melt-quenched amorphous InGaZnO<sub>4</sub> (quench rate 3 K/ps), O atom (bonded to 1 In, 1 Ga and 1 Zn; 2.85 Å from the defect) at interstitial H (charge -1; as H on metal; nearest metals Zn at 1.8 Å, In at 2.0 Å, Zn at 2.1 Å, Ga at 3.1 Å and Ga at 3.4 Å) by LAK on r²SCAN geometries (remark: such values missed their lab check; a learned potential made the glass; usually not the lowest form at this charge; includes a lasting rearrangement of the glass) → ¹⁷O NMR quadrupolar coupling parameter C_Q -3.80 MHz
amorphous indium gallium zinc oxide with an atomic ratio of In:Ga:Zn = 2:2:1, O atom (bonded to 3 In and 1 Zn at 2.04 to 2.37 Å), defect-free, quenched sample 6 by r²SCAN with semicore states (remark: such values missed their lab check; a learned potential made the glass) → ¹⁷O NMR quadrupolar coupling parameter C_Q -5.03 MHz
amorphous In-Ga-Zn oxide (In:Ga:Zn = 2:1:2), O atom (bonded to 2 In and 1 Zn; 3.48 Å from the defect) at an O vacancy (charge +2; the missing O was bonded to 2 In and 2 Zn; nearest metals In at 2.4 Å, Zn at 2.7 Å, In at 2.8 Å, Zn at 3.2 Å and In at 3.6 Å) by HSE06 on r²SCAN geometries (remark: such values missed their lab check; a learned potential made the glass; includes a lasting rearrangement of the glass) → ¹⁷O NMR quadrupolar coupling parameter C_Q -4.50 MHz
amorphous indium gallium zinc oxide with an atomic ratio of In:Ga:Zn = 1:1:2, O atom (bonded to 2 In and 2 Ga at 1.87 to 2.50 Å), defect-free, quenched sample 1 by r²SCAN with semicore states (remark: such values missed their lab check; a learned potential made the glass) → ¹⁷O NMR quadrupolar coupling parameter C_Q 4.19 MHz